KNaTi<sub>2</sub>O<sub>4</sub> in R-3m; r2SCAN; atomic volume 11.6 A^3/atom